Simulation summary

cubic La(111) deposited on monoclinic Ba3P14(010) | r2SCAN+rVV10 with HSE06 band edges (remark: this method failed a lab check: a barrier's change between two metals on one substrate) | electron barrier: 0.93 eV | hole barrier: 1.51 eV
β-Ga2O3(100)/NiBi2 interface | r2SCAN with HSE06 band edges (remark: this method failed its lab check) | electron barrier: 0.36 eV | hole barrier: 3.82 eV
BAs(001)/RhGa interface | r2SCAN with HSE06 band edges (remark: this method failed its lab check) | electron barrier: 1.66 eV | hole barrier: 0.10 eV
Cu3Au(111) on LaOCl(001) (matlockite structure) | r2SCAN+rVV10 with HSE06 band edges | electron barrier: 2.10 eV
GaN(000-1)/WB2 interface | r2SCAN with HSE06 band edges (remark: this method failed its lab check) | electron barrier: -0.04 eV | hole barrier: 3.19 eV
a-AlYO3/ML MoS2 stack | r2SCAN with hybrid band edges (remark: a learned potential made the glass; this method failed its lab check) | electron barrier: 3.082 eV | hole barrier: 1.247 eV
ScGa2 on Si(001) | r2SCAN with HSE06 band edges (remark: this method failed its lab check) | electron barrier: 0.17 eV | hole barrier: 0.95 eV
cubic VH2(111) deposited on rhombohedral InSe(0001) | r2SCAN+rVV10 with HSE06 band edges (remark: this method failed a lab check: a barrier's change between two metals on one substrate) | electron barrier: -0.32 eV | hole barrier: 1.44 eV